When TS2 (Ge–Si bond cleavage, SiGe model cluster GeH$_2$(SiH$_3$)-SiH$_3$, aqueous F⁻ etchant) (4 further explicit waters, etchant at 1 mol/L, direct path with no adduct; at this point: Ge-F breaks and H transfer) is calculated with ωB97M-V/SMD//B3LYP-D4, the intrinsic atomic orbital partial charge on the central germanium atom is 0.66 e and the IAO partial charge of the leaving silicon atom is -0.03 e.